Formula; Symmetry; Case; Theory; Remark; Net magnetic moment [μB per atom]; expt.
NiO6SrTaY; F-43m; -; B3LYP; -; 0.20; -
GdOH; R-3m; +3% biaxial strain in the (0001) plane, other dimensions held; PBEsol; -; 2.33; -
Ag3Co3NiRu; P1; P1 ordering, 53% unlike pairs; PBEsol; -; 0.76; -
F6Mn2Sn; P-31m; -; PBEsol+SOC; -; 1.11; -
BaCoO6PbU; P4/nmm; -; r2SCAN; doubtful; 0.30; -
Al2DyNi; Cmcm; -; r2SCAN; -; 1.29; -
Cl2F6Fe; R-3; -; rev-vdW-DF2; -; 0.22; -
elemental iron (Fe); Fm-3m; parallel (FM) spin order; AM05; -; 0.00; Fe (phase not stated): saturation moment per atom 2.2 μB (300 K, bulk value)